Computed values

With DFT-HSE06, we obtain for MgV2S4 (C2/m) (on the lattice of MgV2Se4) a net spin moment of 0.57 μ_B/atom.
Calculations on In2Al3As2Sb3 (R3m) (-4.5% biaxial strain in the (0001) plane, other dimensions held) with DFT-HSE06 yield a computed band-gap energy of 1.27 eV.
When unstrained MoO3 (α, orthorhombic, Pnma) is measured, the highest zone-centre phonon is 995 cm⁻¹ (powder, Raman-active modes only, Raman scattering). Calculations on MoO3 (P6_3) (+2.4% biaxial strain in the (10-10) plane) with DFT-r2SCAN (remark: without LO-TO splitting) yield a highest optical phonon frequency at Γ of 980 cm^-1.
With HSE12s, we obtain for Cu3Pt (R-3m) a volume of 13.2 Å3/atom.
Calculations on Heusler Co2MnTi (Fm-3m) with DFT-r2SCAN (remark: doubtful) yield a lowest zone-centre optic mode frequency (negative when imaginary) of 228.8 cm^-1.
With DFT-HSE06, we obtain for Sr2OsRuFe2Si4 (C222) (remark: not the ground state) a computed band-gap energy of 0.00 eV.
With DFT-PBEsol, we obtain for KNaNb2O6 (R3m) a volume of 12.6 Å3/atom.
Calculations on Cd2OS (P3m1) (at 1.5 GPa) with DFT (LDA) (remark: without LO-TO splitting) yield a highest optical phonon frequency at Γ of 433 cm^-1.